DFT results

[PW91] MgCd3SnSiO8 (R3m, no. 160) (remark: doubtful: it includes the strain energy of another functional's geometry): mixing enthalpy with respect to F-43m Mg4SnSiO8 and F-43m Cd4SnSiO8 = 21.75 meV per atom